Calculated properties

Pt3Au [Pm-3m] was studied in PBEsol, where its electronic density of states near the Fermi level (within about 0.2 eV) equals 1.044 states/eV per atom.
rhombohedral tin triphosphide (SnP₃) [#166] was studied in PBE, where its electronic density of states near the Fermi level (within about 0.2 eV) equals 0.236 states/eV per atom.
hexagonal Ru₂P₃ [#194] was studied in PBE, where its electronic density of states near the Fermi level (within about 0.2 eV) equals 0.679 states/eV per atom.
Within vdW-DF-cx, trigonal TaSnPtS₆ [#156] (at 1 GPa) is found to have an electronic density of states near the Fermi level (within about 0.2 eV) of 0.234 states/eV per atom.
MnP-type nickel monosilicide [#62] (+2% uniaxial strain along [001]) was studied in PBE, where its electronic density of states near the Fermi level (within about 0.2 eV) equals 0.312 states/eV per atom, its ΔE vs. the undeformed cell equals 1.925 meV/atom and its σ (uniaxial, tension positive) equals 2.056 GPa.
A sheet of NiSe (+2% biaxial strain in its plane) was studied in PBE+SOC, where its electronic density of states near the Fermi level (within about 0.2 eV) equals 1.181 states/eV per atom.
trigonal WMo₂CrN₄ [#156] was studied in PBE (remark: doubtful), where its electronic density of states near the Fermi level (within about 0.2 eV) equals 0.492 states/eV per atom.
Within PBE, tetragonal HfCu₂Al [#99] is found to have an electronic density of states near the Fermi level (within about 0.2 eV) of 0.512 states/eV per atom, an avg. Fermi velocity vF of 4.610 10⁵ m/s, an isotropic shear modulus μ (Hill approximation) of 46.79 GPa, an E_VRH of 124.6 GPa, an elastic tensor component C11 of 149.1 GPa and an elastic tensor component C12 of 115.3 GPa.
Within SCAN, hexagonal RhCu [#187] (+2% biaxial strain in the (0001) plane) is found to have an electronic density of states near the Fermi level (within about 0.2 eV) of 1.045 states/eV per atom, an avg. Fermi velocity vF of 3.551 10⁵ m/s, a DOS spin polarization near EF of -43.37 %, a largest on-site spin moment of 0.489 μ_B, a ΔE vs. the undeformed cell of 10.81 meV/atom and an average of the two in-plane principal stresses (tension taken as positive) of 7.439 GPa.
trigonal InScMn₂O₆ [#164] (spins alternating (0001) planes) was studied in optB88-vdW, where its electronic density of states near the Fermi level (within about 0.2 eV) equals 0.143 states/eV per atom and its largest on-site spin moment equals 3.361 μ_B.
Within PBEsol, tetragonal Sc₂TiAlO₆ [#123] is found to have an electronic density of states near the Fermi level (within about 0.2 eV) of 0.427 states/eV per atom.
tetragonal Fe₆PtCu [#123] (on the lattice of Fe6PtAu) was studied in r2SCAN, where its electronic density of states near the Fermi level (within about 0.2 eV) equals 0.887 states/eV per atom, its DOS spin polarization near EF equals -70.70 % and its largest on-site spin moment equals 3.108 μ_B.
Within LDA, orthorhombic Pd₄Pt₂Si₃ [#38] is found to have an electronic density of states near the Fermi level (within about 0.2 eV) of 0.189 states/eV per atom.
L12 La3In [Pm-3m] was studied in r2SCAN+SOC, where its electronic density of states near the Fermi level (within about 0.2 eV) equals 1.378 states/eV per atom and its avg. Fermi velocity vF equals 2.914 10⁵ m/s.
orthorhombic Au₂NiIn [#47] was studied in revTPSS, where its electronic density of states near the Fermi level (within about 0.2 eV) equals 0.573 states/eV per atom and its avg. Fermi velocity vF equals 5.066 10⁵ m/s.
Within r2SCAN, rhombohedral Ti₂NbTa₂C₅ [#160] (-1.5% biaxial strain in the (0001) plane) is found to have an electronic density of states near the Fermi level (within about 0.2 eV) of 0.276 states/eV per atom.